DFT results

compound  symmetry  system  measured  theory  remark  result
AlTi3N4  R-3m, no. 166  -  -  r2SCAN  -  density of states within about 0.2 eV of the Fermi level 0.369 states/eV per atom; shear modulus (Hill average) 199.4 GPa; Young's modulus (Hill average) 485.6 GPa; elastic constant C11 548.8 GPa; elastic constant C12 148.7 GPa; elastic constant C13 154.6 GPa
SiSb  P63/mmc, no. 194  -  -  r2SCAN  doubtful  density of states within about 0.2 eV of the Fermi level 0.151 states/eV per atom; mean Fermi velocity 6.131 10⁵ m/s
Cu2SBr2  Pmmm  -  -  r²SCAN+D4  -  density of states within about 0.2 eV of the Fermi level 0.910 states/eV per atom
CoFe  P-6m2, no. 187  same cell size and shape as FePd  unstrained CoFe (CuZn type, Pm-3m): ordered moment = 3 μB (for Fe, ordered state)  revTPSS  -  density of states within about 0.2 eV of the Fermi level 1.963 states/eV per atom; mean Fermi velocity 1.800 10⁵ m/s; spin polarisation near the Fermi level -83.51 %; largest spin moment on one atom 2.886 μB
BiSnMn  Fmmm, no. 69  -0.75% isotropic strain within the (010) plane  -  r2SCAN  -  density of states within about 0.2 eV of the Fermi level 0.566 states/eV per atom; spin polarisation near the Fermi level -31.37 %; largest spin moment on one atom 3.656 μB
GaB3N2Sb2  Pmm2, no. 25  -  -  PW91  -  density of states within about 0.2 eV of the Fermi level 0.107 states/eV per atom
PbGeH8  Amm2, no. 38  same cell size and shape as PbSnH8  -  LDA  -  density of states within about 0.2 eV of the Fermi level 0.192 states/eV per atom
Mo2Hf3N5  R-3m, no. 166  -  -  PW91  -  density of states within about 0.2 eV of the Fermi level 0.438 states/eV per atom
VWAs2Cl2  P-6m2, no. 187  at p = 6 GPa  -  r²SCAN+rVV10  -  density of states within about 0.2 eV of the Fermi level 0.544 states/eV per atom
TmMg3  Pm-3m, no. 221  -  -  r²SCAN+rVV10  -  density of states within about 0.2 eV of the Fermi level 2.596 states/eV per atom; mean Fermi velocity 1.846 10⁵ m/s; spin polarisation near the Fermi level -73.39 %; largest spin moment on one atom 1.537 μB
SnSeTe  -  nanosheet  -  r2SCAN  -  density of states within about 0.2 eV of the Fermi level 0.612 states/eV per atom
Pt3TeSe5  Cm, no. 8  -  -  PBE+D3(BJ)  -  density of states within about 0.2 eV of the Fermi level 0.283 states/eV per atom
AuAgCd2Pb2  F222  -  -  PBE+rVV10L  doubtful  density of states within about 0.2 eV of the Fermi level 0.372 states/eV per atom
GaGe2SbTe5  P3m1, no. 156  -0.75% isotropic strain within the (0001) plane  -  PBE  -  density of states within about 0.2 eV of the Fermi level 0.312 states/eV per atom
PdNb2S3Se3  -  sheet, +1.2% biaxial strain in its plane  -  r2SCAN  -  density of states within about 0.2 eV of the Fermi level 0.159 states/eV per atom; energy relative to the unstrained cell 3.120 meV/atom; mean in-plane stress, positive in tension 1.298 N/m
AgCoRhNb  Pmmm, no. 47  +2% isotropic strain within the (001) plane  -  revTPSS  -  density of states within about 0.2 eV of the Fermi level 0.272 states/eV per atom; mean Fermi velocity 3.671 10⁵ m/s
cadmium tin arsenide (CdSnAs2)  P3m1, no. 156  at p = 2 GPa  -  r2SCAN  -  density of states within about 0.2 eV of the Fermi level 0.138 states/eV per atom
Al3FeLu2  R-3m, no. 166  -  -  optB88-vdW  -  density of states within about 0.2 eV of the Fermi level 0.802 states/eV per atom; spin polarisation near the Fermi level -23.26 %; largest spin moment on one atom 2.060 μB
Ag3Cd  P63/mmc  +1.5% uniaxial strain along [0001]  -  PBEsol  -  density of states within about 0.2 eV of the Fermi level 0.232 states/eV per atom; energy relative to the unstrained cell 1.741 meV/atom; uniaxial stress, positive in tension 2.363 GPa
ordered CuTe0.5Se0.5  P-6m2, no. 187  -2% isotropic strain within the (0001) plane  -  RPBE+D3  -  density of states within about 0.2 eV of the Fermi level 0.603 states/eV per atom; energy relative to the unstrained cell 2.555 meV/atom; mean in-plane stress, positive in tension -0.839 GPa
CsCl-type MoTa  -  +5.4% shear deformation between [001] and [110]  -  PBE  -  density of states within about 0.2 eV of the Fermi level 0.632 states/eV per atom; mean Fermi velocity 7.441 10⁵ m/s; shear stress 3.832 GPa
TlAuAsCl  P3m1, no. 156  -  -  LDA  -  density of states within about 0.2 eV of the Fermi level 0.553 states/eV per atom; mean Fermi velocity 3.056 10⁵ m/s
Al2RhRu  P4/mmm, no. 123  -  -  r2SCAN  -  density of states within about 0.2 eV of the Fermi level 0.375 states/eV per atom; mean Fermi velocity 5.994 10⁵ m/s
CoFe2Si  P4/mmm, no. 123  -  -  PBE  -  density of states within about 0.2 eV of the Fermi level 0.829 states/eV per atom; mean Fermi velocity 1.979 10⁵ m/s; spin polarisation near the Fermi level -52.93 %; largest spin moment on one atom 2.193 μB
NiRuSi4  P4/mmm, no. 123  +1.5% isotropic strain within the (110) plane  -  PBE  -  density of states within about 0.2 eV of the Fermi level 0.351 states/eV per atom; energy relative to the unstrained cell 3.206 meV/atom; mean in-plane stress, positive in tension 2.376 GPa
B19 TiPt  Pmma  -  -  PBE  -  density of states within about 0.2 eV of the Fermi level 1.019 states/eV per atom; mean Fermi velocity 3.370 10⁵ m/s; energy relative to the CsCl type structure -140.7 meV/atom
ordered In0.5Ga0.5Sb  C222, no. 21  -  -  PBEsol  -  density of states within about 0.2 eV of the Fermi level 0.383 states/eV per atom; mean Fermi velocity 10.84 10⁵ m/s
In2BSb3  Imm2, no. 44  +1.2% strain applied along the [001] axis  -  PBEsol  -  density of states within about 0.2 eV of the Fermi level 0.084 states/eV per atom; energy relative to the unstrained cell 0.758 meV/atom; uniaxial stress, positive in tension 0.726 GPa
gallium(III) sulfide (Ga2S3)  R-3c, no. 167  same cell size and shape as In2S3  -  r2SCAN  doubtful  density of states within about 0.2 eV of the Fermi level 0.021 states/eV per atom
RhLi  P-6m2, no. 187  -3% isotropic strain within the (0001) plane  -  LDA  -  density of states within about 0.2 eV of the Fermi level 0.628 states/eV per atom; mean Fermi velocity 5.071 10⁵ m/s; energy relative to the unstrained cell 36.78 meV/atom; mean in-plane stress, positive in tension -17.00 GPa
Ni2CoCrB4  Pm, no. 6  +1.5% isotropic strain within the (001) plane  -  LDA  -  density of states within about 0.2 eV of the Fermi level 0.458 states/eV per atom
SnIn2Ag4Sb  Pmm2, no. 25  -  -  PBE  -  density of states within about 0.2 eV of the Fermi level 0.386 states/eV per atom